First-principles data

* zinc-doped GaSb containing 45 mol% GaAs, with a dopant concentration of 10^17.8 cm⁻³, after growth in 10^−1 bar of hydrogen at 450 °C and anion share 0.5 followed by annealing at 450 °C: VASP (PBEsol with hybrid band edges) (remark: an upper limit) common logarithm of the compensating charge per cubic centimetre 12
* tetragonal Sn₂Hf₂MgLi (P4̄m2): GGA-PBE net magnetic moment μ 0.00 μ_B/atom
* hexagonal Sn₅Au₄Rb (P6̄m2), (0001) surface plane: r²SCAN surface energy σ 0.37 J m⁻²
* ZrO2: monoclinic ZrO2 with 1 C and 2 Si added, and 2 Zr removed, structure 7b5706: our DFT code (PBEsol) energy relative to the starting structure -0.30 eV
* tetragonal InMg₂AgTe₄ (I4̄): r²SCAN computed band gap 1.49 eV
* orthorhombic AlInS₃ (Pnma), (100) surface plane: r2SCAN+rVV10 surface energy σ 0.11 J m⁻²
* orthorhombic PtPbO₂ (Imma): r2SCAN+rVV10 net magnetic moment μ 0.00 μ_B/atom
* tetragonal Ni₄YKGe₄ (P4/mmm), (001) surface plane, no spin: r²SCAN work function φ 1.17 eV